DFT results

| Compound | Space group | Method | Result |
|---|---|---|---|
| hexagonal Sn6Au3Ba2 | P-62m, No. 189 | r²SCAN | average Bader volume per Ba atom 27.8 Å3; average Bader volume per Au atom 29.1 Å3; average Bader volume per Sn atom 27.6 Å3 |
| rhombohedral Co12PrB6 | R-3m, No. 166 | r²SCAN | average Bader volume per Pr atom 18.1 Å3; average Bader volume per Co atom 10.3 Å3; average Bader volume per B atom 7.8 Å3 |